According to r²SCAN+D3(BJ), a sheet of BiSbTe3 [R3m] (2 layers) has an average nearest-neighbor distance of 3.056 Å, a thickness excluding van der Waals radii of 17.89 Å and a mean interlayer spacing ⟨d⟩ of 10.44 Å.
According to DFT-PBE, a (110) film of Sc-Ru compound ScRu (~9 Å thick, outermost Sc replaced by Ti) has an average nearest-neighbor distance of 2.611 Å, a thickness excluding van der Waals radii of 6.559 Å and a substituent–host NN distance in the slab of 2.538 Å.
At the DFT-PBEsol level, the (100) face of sodium vanadium oxide (Na3VO4) [#121] (7.5 Å thick film) shows an average nearest-neighbor distance of 1.893 Å, a film thickness t from the outermost nuclear positions of 6.998 Å and a shortest interatomic distance of 1.691 Å.
At the DFT-PBEsol level, the (11-20) face of copper indium oxide (CuInO2) [#156] (6.9 Å thick film) shows an average nearest-neighbor distance of 1.967 Å, a film thickness t from the outermost nuclear positions of 5.470 Å and a shortest interatomic distance of 1.843 Å.